Calculated properties

CaAl2SnO6 [R3, no. 146]
functional: SevenNet-0 (machine-learned potential)
bulk modulus: 152 GPa

AlAg2InO4 [P-3m1, no. 164]
functional: PET-OMAD-S+D3(BJ) (machine-learned potential)
bulk modulus: 146 GPa

AgCd2BO4 [I-42m]
functional: GGA-PBEsol
bulk modulus: 136 GPa

Y3IrZn2 [P4/mmm, no. 123]
functional: MACE-MPA-0 (machine-learned potential)
bulk modulus: 75 GPa

Sc3Zr2TiCo6 [Cmmm, no. 65]
functional: GGA-PBEsol
bulk modulus: 136 GPa

BeZnCd2S2Se2 [Pm, no. 6]
functional: PET-OMAD-S (machine-learned potential)
bulk modulus: 64 GPa

ZrAgSn [F-43m, no. 216]
functional: PET-OMat-S (machine-learned potential)
bulk modulus: 92 GPa

CaS3 [P-421m, no. 113]
functional: PET-OMAD-S (machine-learned potential)
bulk modulus: 52 GPa

SrMgO4 [C2]
functional: MACE-MPA-0 (machine-learned potential)
bulk modulus: 92 GPa

In7N2P4As [R3m, no. 160]
functional: MACE-MPA-0 (machine-learned potential)
bulk modulus: 70 GPa

AgCuCdSiTe4 [I-4, no. 82]
functional: CAM-B3LYP+SOC
bulk modulus: 46 GPa

Fe4PtNi [Cmmm, no. 65]
functional: r²SCAN
bulk modulus: 186 GPa

BeLi2SnS4 [I-4]
functional: PET-OMat-S (machine-learned potential)
bulk modulus: 43 GPa

GeAl2ZrO6 [P-3m1, no. 164]
functional: GGA-PBEsol
bulk modulus: 146 GPa

ZnGa6SnN8 [P-42m]
functional: PET-OMat-S (machine-learned potential)
bulk modulus: 154 GPa

CdMn2ZrO6 [R3, no. 146]
functional: GGA-PBEsol
bulk modulus: 160 GPa

YCu3Al2 [Cmmm, no. 65]
functional: PET-MAD-S 1.6 (machine-learned potential)
bulk modulus: 103 GPa

Cu4SnPbTe6 [Cm, no. 8]
functional: HSE
bulk modulus: 46 GPa

SnGe3Se2Te2 [Cm]
functional: PET-OMat-S (machine-learned potential)
bulk modulus: 32 GPa

Hg2Zn3S4Se [R3m, no. 160]
functional: GGA-PBEsol
bulk modulus: 65 GPa

Rb2K2AuICl2 [P2/m]
functional: MACE-MPA-0 (machine-learned potential)
bulk modulus: 14 GPa

Ta5NbC3 [P3m1, no. 156]
functional: GGA-PBEsol
bulk modulus: 266 GPa

FePtP [P4/nmm, no. 129]
functional: GGA-PBEsol
bulk modulus: 224 GPa

MoSiGe [P3212, no. 153]
functional: PET-OMat-S (machine-learned potential)
bulk modulus: 175 GPa

Mg2AuAs [Fm-3m, no. 225]
functional: GGA-PBEsol
bulk modulus: 76 GPa

BiYF6 [Fm-3m, no. 225]
functional: GGA-PBEsol
bulk modulus: 72 GPa

Sr2IrO3 [Immm]
functional: SevenNet-0 (machine-learned potential)
bulk modulus: 98 GPa

NaRhF6 [R-3, no. 148]
functional: GGA-PBEsol
bulk modulus: 6 GPa

Tl2Ga2AlAs5 [I-4m2, no. 119]
functional: GGA-PBEsol
bulk modulus: 59 GPa

Cs2Rb2Au2HCl [P2/m, no. 10]
functional: HISS
bulk modulus: 10 GPa

rocksalt InTe
functional: DFT-LDA
bulk modulus: 54 GPa
measured: bulk modulus 69.7 GPa (6-coordinate)

Mg4GeS5 [I4, no. 79]
functional: PET-MAD-S 1.6 (machine-learned potential)
bulk modulus: 73 GPa